Q: What does HSE give for substitutional Cr on the B site (CrB) in c-boron nitride (charge -1, spin 2, about Cs symmetry, nucleus: B with 4 N at 1.50 to 1.58 Å, 2.61 Å from the atom with the most spin) (remark: in a test radical the isotropic part was over 25% off the all-electron value)?
A: The smallest-magnitude principal value of the ¹¹B hyperfine tensor is 2.85 MHz, the principal ¹¹B hyperfine coupling constant with the second-largest absolute value is 3.13 MHz, the principal ¹¹B hyperfine coupling constant with the largest absolute value is 6.44 MHz and the core polarisation term of the ¹¹B isotropic HFCC is -0.15 MHz.